First-principles data

With r2SCAN+SOC, we obtain for a (001) slab of C3 Hf1 Ta2 (I4/mmm, No. 139) (slab thickness = 6.7 Å) a surface energy σ of 1.8 J/m2.